Computed values

Calculations on ordered Sr₃Si₀.₅Ge₀.₅O (Pmn2₁) with MACE-MPA-0 (machine-learned potential) yield a modulus of rigidity (Hill average) of 33.04 GPa, a Young's modulus (Voigt–Reuss–Hill average) of 80.86 GPa, a maximum zone-centre vibrational frequency of the computational cell of 318.5 cm^-1, a Sr₃SiO–Sr₃GeO mixing energy (Pnma endmembers as reference) of -2.816 meV/atom, a ν_VRH of 0.224 and a polycrystalline longitudinal sound velocity of 4.674 km s⁻¹. Calculations on MgO₃Pt (R3c) with MACE-MPA-0 (machine-learned potential) yield a modulus of rigidity (Hill average) of 72.59 GPa, a Young's modulus (Voigt–Reuss–Hill average) of 191.4 GPa, a stiffness matrix element C11 of 270.8 GPa, a stiffness matrix element C12 of 133.3 GPa, a stiffness matrix element C13 of 135.1 GPa and a stiffness matrix element C33 of 234.7 GPa.